Simulation summary

MgPt$_{2}$Ni (space group No. 123), (001)-layered antiferromagnetic order | HSE06 | density of states within about 0.4 eV of the Fermi level 0.325 states/eV per atom | largest spin moment on one atom 1.275 μB
Ta$_{3}$GaC$_{2}$ (space group No. 194) | r2SCAN | density 13.39 g/cm³ | mean distance to the nearest neighbour 2.299 Å | lattice constant a 3.097 Å | lattice constant c 19.00 Å | mean distance from the Ta site to its first shell of neighbours 2.203 Å
C$_{6}$H$_{6}$O$_{7}$ (space group No. 19), P = 0.5 GPa | LDA | hole mass (harmonic mean over directions) 7.227 m_e
CdGeTeO$_{6}$ (space group No. 162) | MS0 (remark: doubtful: it includes the strain energy of another functional's geometry) | formation energy -1.23 eV per atom